La2CeAs3 [P-3m1] | DFT (PBEsol) | Hubbard-I promotion energy of an f electron into empty conduction states 2.1 eV
YbPO4 [I41/amd] | DFT (PBEsol) | Hubbard-I promotion energy of an f electron into empty conduction states 8.7 eV
BaEu2PtO5 [P4/mbm] | DFT (PBEsol) | Hubbard-I promotion energy of an f electron into empty conduction states 7.9 eV
La5Sm3Mg2Cu2 [F-43m] | DFT (PBEsol) | Hubbard-I promotion energy of an f electron into empty conduction states 5.5 eV